First-principles data

When a CaRhBi(010) slab in Pnma is calculated with PBEsol, the electron work function is 3.64 eV. We ran r2SCAN on a Heusler Co2MnSb(331) slab and found that its electron work function is 4.23 eV. We ran r2SCAN on a ThFe3Al2(21-30) slab in P6/mmm and found that its electron work function is 3.63 eV. We ran LDA on a CaGa5(21-31) slab in P6/mmm and found that its electron work function is 4.13 eV. When a BaPt3Au2(20-21) slab in P6/mmm is calculated with r2SCAN, the electron work function is 4.12 eV. When a L21 YbAu2In(331) slab is calculated with r2SCAN+rVV10, the electron work function is 3.98 eV. We ran r2SCAN on a ZrIn(101) slab in P4/mmm and found that its electron work function is 4.16 eV. When a Zr4CN(100) slab in I4_1md is calculated with r2SCAN, the electron work function is 3.30 eV. When a Sr2Pd3Sb2As(116) slab in Immm is calculated with r2SCAN, the electron work function is 3.90 eV. We ran r2SCAN+rVV10 on a PdBi(10-10) slab in P6_3/mmc and found that its electron work function is 4.29 eV. We ran r2SCAN on a TiNiSi-type MnNiGe(101) slab and found that its electron work function is 4.33 eV. When a Mo2IrB2(221) slab in Pnnm is calculated with r2SCAN, the electron work function is 4.94 eV.